First-principles data

formula	space group	functional	remark	formation energy per atom [eV per atom]
InGa5ScSb7	No. 160	rev-vdW-DF2	doubtful: it includes the strain energy of another functional's geometry	-0.13